DFT results

Within DFT (r2SCAN), Mg2RhZn in Cmcm is found to have a 400–700 nm absorption cross section per volume of a sphere in water in the small-particle limit of 19 μm²/μm³ and a 700–1350 nm absorption cross section per volume of a sphere in water in the small-particle limit of 6.4 μm²/μm³.
Within r²SCAN+rVV10, C2HO2Br3 in C2/c is found to have a number of electrons in occupied 2p states per C atom of 2.0, a VBM-referenced center of mass of the occupied C 2p partial DOS of -5.54 eV, a number of electrons in occupied 1s states per H atom of 0.4, a VBM-referenced center of mass of the occupied H 1s partial DOS of -8.05 eV, a number of electrons in occupied 2p states per O atom of 4.5 and a VBM-referenced center of mass of the occupied O 2p partial DOS of -4.06 eV.
Within r²SCAN+rVV10, RbPtUSe3 in Cmcm is found to have a total magnetic moment per atom of 0.00 Bohr magnetons per atom.
SrHgCd2F8 in Pmmm was studied in DFT (r2SCAN), where its computed energy band gap equals 3.13 eV.
MnVTe4 in No. 10 was studied in r²SCAN+rVV10, where its single-crystal elastic constant C11 equals 70.0 GPa, its single-crystal elastic constant C12 equals 22.4 GPa, its single-crystal elastic constant C13 equals 19.7 GPa, its single-crystal elastic constant C22 equals 69.9 GPa, its single-crystal elastic constant C23 equals 20.0 GPa and its single-crystal elastic constant C33 equals 42.5 GPa.
Within DFT (r2SCAN), Sc3Zn9Ga2 in No. 71 is found to have an ε′(633 nm) of -2.8 and an imaginary part of the relative permittivity at 633 nm of 19.
Within GW (G₀W₀@r²SCAN), Ba4PtO6 in R-3c is found to have a computed smallest direct band-gap energy Eg,dir of 3.90 eV, a renormalisation factor Z at the valence-band maximum of 0.76, a QP weight at the CBM of 0.79, a bandgap calculated with spin–orbit coupling (SOC) of 3.73 eV and a computed lowest direct bandgap including spin-orbit interaction of 3.84 eV.
Within DFT (r2SCAN), RhZn5 in No. 189 is found to have an average net Bader charge per Rh atom of -0.79 e and an average net Bader charge per Zn atom of 0.16 e.
Zr2Ti2Co2In5 in P2/m was studied in DFT (r2SCAN) (remark: metallic, and in good metals electrons carry most of the heat), where its Pugh's ductility index (B/G) equals 1.62, its longitudinal sound velocity vL equals 4.88 km/s, its transverse sound velocity equals 2.84 km/s, its average sound speed v_avg equals 3.15 km/s, its Debye temperature TD equals 350 K and its κ_min equals 0.82 W m⁻¹ K⁻¹.
Hf2Ti3TaN6 in No. 12 was studied in DFT (r2SCAN), where its B0 equals 286 GPa.
Within DFT (r2SCAN), LaAuCd2 in Cmcm is found to have a reflectance at a wavelength of 450 nm of 60 %, a reflectance at a wavelength of 550 nm of 59 %, a reflectance at a wavelength of 633 nm of 61 % and a reflectance at a wavelength of 650 nm of 61 %.
Within r²SCAN+U, Sr4MnRuO8 in No. 65 is found to have a single-crystal elastic constant C44 of 64.5 GPa, a single-crystal elastic constant C55 of 19.1 GPa and a single-crystal elastic constant C66 of 64.9 GPa.
Within DFT (r2SCAN), TiV3 in No. 225 is found to have a Ti-3d N(EF) per eV per Ti atom of 1.12 and a V-3d N(EF) per eV per V atom of 1.02.
PtN2S2 in No. 12 was studied in r²SCAN+rVV10 shifted to the HSE06 gap, where its refractive index along c* at a wavelength of 589 nm equals 2.46, its n (E ∥ b, λ = 589 nm) equals 3.26 and its index of refraction for a-polarized light (589 nm) equals 3.29.
HfZrMnCo in No. 99 was studied in DFT (r2SCAN), where its maximum ρλ over the transport axes equals 78.2 ×10⁻¹⁶ Ω m².
Within r²SCAN+rVV10, K5AgBr6 in C2/m is found to have an electron DOS mass mde of 0.41 m₀, a NC (300 K) of 6.5e+18 per cm³, an energy separation to the next conduction band of 2.30 eV, a hole mass of 12 m₀, a hole density-of-states effective mass of 12 m₀ and an effective density of states in the valence band at 300 K of 1e+21 per cm³.
Y4MgCu5 in No. 123 was studied in DFT (r2SCAN), where its CIE L* equals 77, its a* (CIELAB colour) equals 1, its b* equals 10 and its CIELAB chroma C* equals 10.
SrAu3Al3 in Pmmn was studied in DFT (r2SCAN), where its plasma frequency ωp equals 4.71 eV, its √⟨v_F²⟩ equals 7.73 ×10⁵ m/s, its interconnect figure of merit ρλ equals 17.8 ×10⁻¹⁶ Ω m², its smallest principal plasma frequency equals 3.40 eV, its maximum plasma frequency equals 5.83 eV and its ρ × λ (best axis) equals 11.8 ×10⁻¹⁶ Ω m².
Within DFT (r2SCAN), ZnPt2AuO6 in Cmmm is found to have a 400–700 nm absorption cross section per volume of a sphere in water in the small-particle limit of 4.2 μm²/μm³ and a 700–1350 nm absorption cross section per volume of a sphere in water in the small-particle limit of 4.9 μm²/μm³.
Ba4CuZn2Si20 in No. 40 was studied in DFT (r2SCAN), where its Vzz(Cu) equals 0.45 ×10²¹ V/m², its ηQ(Cu) equals 0.30, its abs(CQ) for Cu equals 2.37 MHz and its highest-frequency Cu NQR line equals 1.20 MHz.
Pd5TlAs in No. 123 was studied in DFT (r2SCAN), where its maximum ρλ over the transport axes equals 40.0 ×10⁻¹⁶ Ω m².
Within DFT (r2SCAN), La3Ag2Al in No. 123 is found to have a CIE L* of 79, an a* (CIELAB colour) of 1, a b* of 3 and a CIELAB chroma C* of 4.
hexagonal Laves phase TiFe2 was studied in DFT (r2SCAN), where its CIE L* equals 83, its a* (CIELAB colour) equals -1, its b* equals 9 and its CIELAB chroma C* equals 9.
Sr2SnTe4 in No. 40 was studied in hybrid DFT (HSE06), where its computed smallest direct band-gap energy Eg,dir equals 1.58 eV, its bandgap calculated with spin–orbit coupling (SOC) equals 1.34 eV and its computed lowest direct bandgap including spin-orbit interaction equals 1.51 eV.